Simulation summary

SnGeSi4N8 (Pm), neutral N vacancy (site 1 of 8), 28-atom cell by DFT (PBE) => M_tot per cell 0.993 μB, maximum atom-resolved spin moment 0.177 μB